Calculated properties

crystal	symmetry	theory	result
Sb2AsTe	R-3m, #166	r2SCAN+rVV10	electrons per atom (filled shells, Sb 5s) 1.8; band centre from the Fermi level (filled shells, Sb 5s) -9.17 eV; electrons per atom (filled shells, Sb 5p) 2.9; band centre from the Fermi level (filled shells, Sb 5p) -3.60 eV; electrons per atom (filled shells, As 4s) 1.8; band centre from the Fermi level (filled shells, As 4s) -11.06 eV
Y2Ga4Al3	Cmce, #64	r²SCAN	electrons per atom (filled shells, Y 4d) 2.2; band centre from the Fermi level (filled shells, Y 4d) -2.32 eV; electrons per atom (filled shells, Ga 4s) 1.1; band centre from the Fermi level (filled shells, Ga 4s) -6.43 eV; electrons per atom (filled shells, Ga 4p) 2.2; band centre from the Fermi level (filled shells, Ga 4p) -3.19 eV
La2Pt3AuGe4	P-4m2, #115	r²SCAN	electrons per atom (filled shells, Au 5d) 9.5; band centre from the Fermi level (filled shells, Au 5d) -5.19 eV; electrons per atom (filled shells, Ge 4s) 1.4; band centre from the Fermi level (filled shells, Ge 4s) -9.09 eV; electrons per atom (filled shells, Ge 4p) 2.8; band centre from the Fermi level (filled shells, Ge 4p) -3.64 eV
AlVSbO6	P42nm, #102	r2SCAN+U	electrons per atom (filled shells, Sb 5p) 1.1; band centre from the valence band top (filled shells, Sb 5p) -5.35 eV; electrons per atom (filled shells, O 2p) 5.0; band centre from the valence band top (filled shells, O 2p) -3.19 eV